First-principles data

Calculations on N<sub>4</sub>TaTi<sub>4</sub> (space group #87) with r2SCAN+rVV10 yield an E<sub>form</sub> of -1.77 eV/atom.
Calculations on half-Heusler MgPtSb (space group F-43m) with r2SCAN+rVV10 yield an E<sub>form</sub> of -0.76 eV/atom.
With r2SCAN meta-GGA, we obtain for orthorhombic thallous nitrate a G-modulus of 11 GPa and an elastic modulus of 28 GPa.
With r2SCAN+rVV10, we obtain for ordered MgSe<sub>0.5</sub>S<sub>0.5</sub> (space group #160) a G-modulus of 19 GPa and an elastic modulus of 51 GPa.
Calculations on the (0001) surface of InZr3N2 (space group P63/mmc) with r2SCAN meta-GGA yield a r2SCAN E<sub>ad</sub>(CO) of -3.94 eV.
Calculations on CuPt-ordered Ga<sub>0.5</sub>Al<sub>0.5</sub>As (space group #160) with GGA-PBEsol yield a net magnetization of 0.00 μ_B/atom.
Calculations on GaO (gallium(II) oxide) (space group #44) with r2SCAN+rVV10 yield an E<sub>form</sub> of -1.75 eV/atom.
Calculations on N<sub>23</sub>PTi<sub>36</sub>Zn<sub>6</sub> (space group #8) (non-spin-polarized) with r2SCAN meta-GGA yield an E<sub>form</sub> of -1.48 eV/atom.